{"compound": "LaYSb2Te2", "space_group": "P4mm, No. 99", "method": "r²SCAN+rVV10", "ΔH_f [eV per atom]": -1.39}
{"compound": "YbMgB24C4", "space_group": "Imm2, No. 44", "method": "r²SCANh", "calculated energy gap [eV]": 0.86}
{"compound": "BaCu2O4", "space_group": "Fmmm, No. 69", "system": "temperature: 300", "method": "Boltzmann equation in the hybrid HSE06", "average lattice thermal conductivity at 300 K from the Boltzmann transport equation (HSE06) [W/(m K)]": 14.43, "HSE06 Boltzmann-transport lattice thermal conductivity κ_l along the poorest-conducting direction at 300 K [W/(m K)]": 3.54, "ratio of maximum to minimum directional lattice thermal conductivity at 300 K from the Boltzmann transport equation with HSE06": 9.92, "avg. phonon linewidth/frequency (300 K, BTE, HSE06) [%]": 1.54, "coherence fraction κ_C/κ_L at 300 K (HSE06, BTE) [%]": 2.52}
{"compound": "CaGe3Te4", "space_group": "R3m, No. 160", "system": "temperature: 600, bands: hse06, carriers: holes, doping: 19", "method": "phonons at Γ and the response to a field (r²SCAN+rVV10)", "static dielectric constant ε_s (AMSET input)": 35.4, "effective energy of the polar optical phonons [meV]": 19}
{"compound": "hexagonal GST124", "space_group": "R-3m, No. 166", "system": "temperature: 600, bands: hse06, carriers: holes, doping: 19", "method": "r²SCAN's bands fitted to HSE06's (with spin-orbit coupling)", "HSE06 band gap of the underlying bands, including spin–orbit coupling [eV]": 0.21}
{"compound": "GeSiBr", "space_group": "P63/mmc, No. 194", "method": "DFT-HSE06", "calculated energy gap [eV]": 1.38}
{"compound": "Ba4YBi2TaO12", "space_group": "Cm", "method": "DFT-r2SCAN", "ΔH_f [eV per atom]": -2.73}
{"compound": "Cu4Pt3O8", "space_group": "R-3m, No. 166", "method": "r²SCAN+U", "bulk modulus K [GPa]": 134}
{"compound": "ZnBeTe2", "space_group": "P3m1, No. 156", "method": "DFT-r2SCAN", "V/N [Å³ per atom]": 25.6}
{"compound": "Pa5Ni4In", "space_group": "P4/m, No. 83", "method": "DFT-r2SCAN", "magnetization M [Bohr magnetons per atom]": 0.00}
{"compound": "Nb5Ni2B5", "space_group": "Cmcm, No. 63", "method": "DFT-r2SCAN", "magnetization M [Bohr magnetons per atom]": 0.00}
{"compound": "WSi12P6", "space_group": "R-3, No. 148", "method": "DFT-r2SCAN", "largest atomic magnetic moment [Bohr magnetons]": 0.36, "saturation magnetisation μ_0M_s [T]": 0.01, "absolute DOS spin polarization at E_F [%]": 38, "ferromagnetic stabilization energy relative to the lowest competing magnetic order [meV per magnetic atom]": 5}
{"compound": "wurtzite GaN", "space_group": "P63mc", "method": "DFT-r2SCAN", "D_calc [g/cm³]": 6.11, "E_hull (compound itself excluded from the hull) [meV/atom]": -646, "cohesive energy (E_coh) [eV per atom]": 4.47, "experiment": "density 6.1 g/cm³ (298 K), cohesive energy 4.64 eV per atom (wurtzite)"}
{"compound": "AlCrV2O8", "space_group": "C2/m, No. 12", "method": "r²SCAN+U", "modulus of rigidity [GPa]": 70, "tensile modulus [GPa]": 174}
{"compound": "AlB3N4", "space_group": "P-43m", "system": "temperature: 300", "method": "DFT-r2SCAN", "phonon thermal conductivity κ_ph in the direction where it is highest, from the Boltzmann equation with r2SCAN at 300 K [W/(m K)]": 127.16, "mean κ_lat at 300 K with no phonon–isotope scattering (r2SCAN phonon BTE) [W/(m K)]": 134.45, "τ_4ph⁻¹/τ_tot⁻¹ for heat-carrying modes (r2SCAN-BTE, T = 300 K) [%]": 1.4, "mean free path above which phonons carry half of the heat at 300 K (Boltzmann transport, r²SCAN) [nm]": 108.7, "lattice thermal conductivity along the a axis at 300 K from the Boltzmann transport equation with r2SCAN [W/(m K)]": 127.16, "phonon thermal conductivity along b at 300 K from r²SCAN Boltzmann transport calculations [W/(m K)]": 127.16}
{"compound": "CaNiCo2O6", "space_group": "C2/m", "method": "DFT-HSE06", "calculated lowest direct bandgap [eV]": 2.84}
{"compound": "Be2Si5S12", "space_group": "P-42m, No. 111", "system": "temperature: 300", "method": "Boltzmann equation in PET-MAD, on a structure that the potential relaxed and DFT didn't", "ratio of coherences' conductivity κ_C to total lattice thermal conductivity at 300 K (Boltzmann equation, machine-learned force field) [%]": 4.20, "four-phonon scattering fraction for heat-carrying phonons at 300 K (BTE, MLIP) [%]": 8.6, "phonon mean free path at which the normalized cumulative κ_L reaches 0.5 (BTE with an MLFF, T = 300 K) [nm]": 32.0, "a-axis lattice thermal conductivity at 300 K (BTE, machine-learned potential) [W/(m K)]": 4.14, "lattice thermal conductivity κ_b at 300 K from BTE calculations with an ML potential [W/(m K)]": 4.14, "lattice thermal conductivity κ_L in the c direction at 300 K from the phonon BTE with a machine learning interatomic potential [W/(m K)]": 10.73}
{"compound": "NaSi3As", "space_group": "R3m, No. 160", "system": "temperature: 300", "method": "Boltzmann equation in PET-MAD, on a structure that the potential relaxed and DFT didn't", "ratio of coherences' conductivity κ_C to total lattice thermal conductivity at 300 K (Boltzmann equation, machine-learned force field) [%]": 2.10, "four-phonon scattering fraction for heat-carrying phonons at 300 K (BTE, MLIP) [%]": 16.6, "phonon mean free path at which the normalized cumulative κ_L reaches 0.5 (BTE with an MLFF, T = 300 K) [nm]": 18.6, "a-axis lattice thermal conductivity at 300 K (BTE, machine-learned potential) [W/(m K)]": 8.18, "lattice thermal conductivity κ_b at 300 K from BTE calculations with an ML potential [W/(m K)]": 8.18, "lattice thermal conductivity κ_L in the c direction at 300 K from the phonon BTE with a machine learning interatomic potential [W/(m K)]": 0.66}
{"compound": "ordered Ta0.5Nb0.5S2", "space_group": "R3m, No. 160", "method": "optB86b-vdW", "D_calc [g/cm³]": 5.76, "E_hull (compound itself excluded from the hull) [meV/atom]": 6, "DOS at the Fermi level [per eV per atom]": 0.86}
{"compound": "CaBeAlSiAs", "space_group": "P3m1, No. 156", "method": "DFT-r2SCAN", "D_calc [g/cm³]": 3.03, "E_hull (compound itself excluded from the hull) [meV/atom]": 94, "cohesive energy (E_coh) [eV per atom]": 3.92}
{"compound": "MgO", "space_group": "Fm-3m", "system": "temperature: 300, grain: 1", "method": "Boltzmann equation in the hybrid HSE06", "average lattice thermal conductivity at 300 K from the Boltzmann transport equation (HSE06) [W/(m K)]": 54.38, "HSE06 Boltzmann-transport lattice thermal conductivity κ_l along the poorest-conducting direction at 300 K [W/(m K)]": 54.38, "ratio of maximum to minimum directional lattice thermal conductivity at 300 K from the Boltzmann transport equation with HSE06": 1.00, "avg. phonon linewidth/frequency (300 K, BTE, HSE06) [%]": 0.80, "coherence fraction κ_C/κ_L at 300 K (HSE06, BTE) [%]": 0.00, "HSE06 mean phonon thermal conductivity κ_ph from the Boltzmann transport equation at 300 K and 1 nm grain size [W/(m K)]": 2.84, "experiment": "thermal conductivity 38 W/(m K) (ceramic, 298 K)"}
{"compound": "monoclinic magnesium tungstate", "method": "r²SCAN+U", "ΔH_f [eV per atom]": -2.60, "experiment": "formation enthalpy -1518 kJ/mol"}
{"compound": "Ti3Be7Si2", "space_group": "C2, No. 5", "method": "DFT-r2SCAN", "V/N [Å³ per atom]": 10.7}
{"compound": "LiN2", "space_group": "R-3m, No. 166", "method": "r²SCAN, harmonic", "softest optical mode frequency at the Γ point (r2SCAN, negative for an unstable mode) [cm^-1]": 249, "frequency of the top phonon branch at Γ at the r2SCAN level, ignoring LO-TO splitting [cm^-1]": 2038, "ω_min at cell-doubling q-points (r2SCAN, negative if imaginary) [cm^-1]": 110, "wavenumber of the largest imaginary mode at the r²SCAN level (written as negative, 0 if absent) [cm^-1]": 0, "maximum phonon wavenumber at the r2SCAN level [cm^-1]": 2038, "average phonon frequency (r2SCAN) [cm^-1]": 476}